First-principles data

r2SCAN+D3(BJ)-ATM+SOC predicts that In2SeS (space group Pmn21) has a formation energy of -0.71 eV per atom.

PET-OMat-S (machine-learned potential) predicts that MnCo2Ni (space group P4/mmm) has a volume of 11.1 Å³ per atom.

DFT (PBEsol) predicts that tetragonal Al3 Mn1 Rh2 (space group P4/mmm, no. 123) has a lowest optical phonon at the zone centre (negative if imaginary) of 124.0 cm⁻¹.

HISS gives orthorhombic Cr1 Fe1 W1 (space group Imma, no. 74) (remark: doubtful: the cells may differ in a second way, such as a distortion that only some of them made, so their differences needn't come from the stated change) a density of states within about 0.4 eV of the Fermi level of 0.559 states/eV per atom.

r2SCAN+SOC predicts that tetragonal Au2 In1 Lu2 (space group P4/mbm, no. 127) has a volume of 22.0 Å³ per atom.

DFT (PBEsol) predicts that monoclinic Os1 P4 Ru1 (space group P2/m, no. 10) has a formation energy of -0.65 eV per atom.

hybrid DFT (HSE06) gives the La_i^0 defect in orthorhombic Bi8 La4 Zn3 (space group Fmm2, no. 42) (30-atom supercell) a theoretical gap between filled and empty levels of 0.000 eV.

hybrid DFT (HSE06) gives the B_i^0 defect in cubic Ag5 La1 (space group F-43m, no. 216) (24-atom supercell) a density of states within about 0.4 eV of the Fermi level of 0.400 states/eV per atom.

mBEEF gives a neutral Al-on-W antisite in W2Al5 (space group P4/mbm) (42-atom cell, W-rich) (remark: doubtful: it includes the strain energy of another functional's geometry) a formation energy of 0.06 eV.

MS-PBEl predicts that the orthorhombic C1 Si3 (001) surface (space group Cmcm, no. 63) (film thickness 10.0 Å) has a density of states within about 0.2 eV of the Fermi level of 0.223 states/eV per atom.

DFT (r2SCAN) predicts that the Al_W defect in orthorhombic Hf1 Si1 W1 (space group Pnma, no. 62) (site fraction 1/8) has a lattice constant a of 6.847 Å, a lattice constant b of 3.543 Å, a lattice constant c of 8.130 Å, a mean distance from the doped site to its 6 nearest neighbours of 2.625 Å and a change in volume per atom of -0.028 %.

GAM predicts that monoclinic Ba2 Ge1 Te4 (space group P21/m, no. 11) has a volume of 42.0 Å³ per atom.